{"formula": "InAlO₃ (indium aluminum oxide)", "sg": "P6₃/mmc", "case": "using the InGaO₃ cell parameters", "xc": "PBEsol", "lowest optical phonon frequency at Γ (imaginary shown as negative) [cm⁻¹]": 87.63, "average high-frequency dielectric constant": 4.123}
{"formula": "Ga₃Sb₂P₅", "sg": "R3m", "xc": "PET-OMAD-S (machine-learned potential)", "E_form [eV atom⁻¹]": -0.15}